crystal, space group, system, theory, remark, result
amorphous oxide with a metal composition of In:Ga:Zn = 1:3:2, -, "O atom (neighbours Ga at 1.85 Å (which has 4 O), Ga at 1.88 Å (4 O), In at 2.12 Å (5 O); 2.57 Å from the defect) at an O vacancy (charge 0; the missing O was bonded to 1 In, 1 Ga and 1 Zn; nearest metals Zn at 1.5 Å, Ga at 1.6 Å, In at 2.5 Å, Ga at 3.1 Å and Ga at 3.1 Å), convolved with a 1 eV broadening function, energies calibrated on the observed peak of ZnO", LAK with a full core hole on r2SCAN geometries, not checked against measurements; a learned potential made the glass, peak cross-section of the O K-edge absorption (1st of 4 peaks) 0.76 Mb; peak cross-section of the O K-edge absorption (2nd of 4 peaks) 0.81 Mb; peak cross-section of the O K-edge absorption (3rd of 4 peaks) 0.89 Mb; peak cross-section of the O K-edge absorption (4th of 4 peaks) 0.40 Mb
the aqueous equilibrium [Ni(C2HO4)(H2O)5]⁺ ⇌ [Ni(C2O4)(H2O)4] + H2O + H⁺, -, "ligand, in any protonation state: oxalate", PBE0-D3(BJ)/SMD//B3LYP-D4 with 12 explicit outer waters, the same calculation in ωB97M-V/SMD missed its lab check; the method's mean absolute error on like measurements is 2.2 log units, pKa at 25 °C -3.1
the aqueous cleavage of the Si-O bond of Si(OSiH3)F2-OSiH3 (a cluster model of SiO2) by F⁻, -, "3 further explicit waters, etchant at 1 mol/L, associative path", LC-ωPBE-D3(BJ)/SMD//B3LYP-D4, this method missed its lab check, "Gibbs energy of the reactant complex relative to the separated reactants (25 °C) 24.2 kJ/mol; Gibbs energy of the first intermediate relative to the separated reactants (adduct, 25 °C) 0.6 kJ/mol; Gibbs energy of the second transition state relative to the separated reactants (Si-O forms, 25 °C) 24.6 kJ/mol; Gibbs energy of the second intermediate relative to the separated reactants (adduct, 25 °C) 16.5 kJ/mol; Gibbs energy of the third transition state relative to the separated reactants (3 H transfers, 25 °C) 51.9 kJ/mol; Gibbs energy of the third intermediate relative to the separated reactants (adduct, 25 °C) 38.7 kJ/mol"
asymmetric 44.4° grain boundary (1 -11 5)/(-1 -1 1) (Σ21) in fluorite PtAl2, -, -, DFT-PBEsol, not checked against measurements, grain boundary energy 0.75 J/m²
dissociation of HCN* into CH* and N* on Si-terminated hexagonal MoSi2(10-11), -, -, rev-vdW-DF2, a much lower path may exist, C-N distance in the transition state (breaking bond) 1.92 Å; magnitude of the transition state's imaginary frequency (rigid slab) 291 cm-1; net Bader charge on the adsorbate in the transition state -2.32 e; zero-point correction to the forward barrier -0.09 eV
amorphous In-Ga oxide (In:Ga = 2:1), -, "O atom (bonded to 4 In; 3.00 Å from the defect) at interstitial H (charge +1; as a hydroxyl; nearest metals In at 2.4 Å, In at 2.6 Å, In at 2.7 Å, In at 2.7 Å and Ga at 2.9 Å)", LAK on r2SCAN geometries, such values missed their lab check; a learned potential made the glass, quadrupole coupling C_Q of ¹⁷O 2.60 MHz
Si vacancy defect near the (110) Si/SiO2 interface, -, "1.0 Å from interface 1 into the Si, bonds to 1 O and 3 Si", DFT-HSE06, one site in one model, "net spin moment (charge state -1) 1 μB; shortest distance across the vacancy, O-Si (charge state -1) 1.67 Å; largest Hirshfeld spin of one atom, on Si (charge state -1) 0.43 μB"
Si, Fd-3m, "cleavage along the (311) plane, stepped fracture surface, in-plane cell vectors of 7.69 and 13.33 Å at 73° to each other", DFT-r2SCAN, not checked against measurements, "relaxed work of separation (both faces together, for the lowest structure found in r2SCAN) 3.00 J/m²"
gas-phase dissociation MoCl(PMe3) → MoCl + PMe3, -, -, B2GP-PLYP-D3(BJ)//ωB97X-D3(BJ), not checked against measurements, bond dissociation energy at 0 K 1.79 eV
α-cristobalite SiO2(101) with 4.9 single silanols per nm², -, "etch step (*O)3SiF + HF(g) + MeOH(g) → (*O)2SiF2 + *OH + CH3OH(g) (HF breaking the Si-O back bond, with MeOH as the proton's relay), 1.63 nm² cell", r2SCAN+rVV10, this method missed its lab check on barriers; a better way to the gas may need less, "overall barrier (largest rise from any state to a later one, desorption included) 1.61 eV"
8-formula-unit perovskite SrTiO3 cell containing 1 W in place of Ti and 1 vacant Sr site, -, "lowest arrangement found, stress-free, space group R3", r2SCAN+rVV10, not checked against measurements, calculated band gap 2.1 eV
the reaction NH3* → NH2* + H* on Hf/N-terminated HfN(100), -, -, harmonic transition-state theory on RPBE//rev-vdW-DF2, the program warned about an electronic state, "log10 of the forward rate constant in s⁻¹ (200 °C) 2.2; log10 of the forward rate constant in s⁻¹ (300 °C) 3.9; log10 of the forward rate constant in s⁻¹ (400 °C) 5.1; log10 of the backward rate constant in s⁻¹ (300 °C, per site at unit coverages) -0.3; log10 of the reaction probability per collision from the gas (300 °C) -6.6"